* Hf3SnO8 [P2, no. 3], Hf-site Bi (Bi_Hf) (site 1 of 3), 1-in-6 replacement: HSE06 calculated widest gap near the Fermi level 2.499 eV, calculated gap between filled and empty levels 0.778 eV, net spin moment of the cell 1 μB, largest spin moment on one atom 0.168 μB
* Cd2ZnS2Se [Cm, no. 8]: HSE06 calculated widest gap near the Fermi level 1.907 eV, calculated gap between filled and empty levels 1.907 eV
* Li2BaSiTe4 [I-42m], Sb substituting for Te, 1 in 16: r2SCAN+rVV10 calculated widest gap near the Fermi level 0.358 eV, calculated gap between filled and empty levels 0.338 eV
* RbKSc2S4 [P-6m2, no. 187]: LDA calculated widest gap near the Fermi level 1.612 eV, calculated gap between filled and empty levels 1.612 eV
* ZrTi2GeO8 [Cmm2]: HSE06 calculated widest gap near the Fermi level 3.266 eV, calculated gap between filled and empty levels 3.266 eV
* Cd4Zn2Se5Te [Cm, no. 8], neutral Zn-site vacancy (V_Zn) (next to 3 Se and 1 Te), 36-atom simulation cell: AM05 (remark: doubtful: the moment doesn't fit the electron count, so bands are partly filled on this k-mesh) calculated widest gap near the Fermi level 0.911 eV, calculated gap between filled and empty levels 0.000 eV
* sulvanite-type Cu3VTe4 [P-43m, no. 215]: DD-RSH-CAM calculated widest gap near the Fermi level 1.209 eV, calculated gap between filled and empty levels 1.209 eV
* YSc3In2N6 [C2, no. 5], N-site C (C_N) (site 1 of 3), 1-in-18 replacement: HSE06 calculated widest gap near the Fermi level 1.975 eV, calculated gap between filled and empty levels 0.000 eV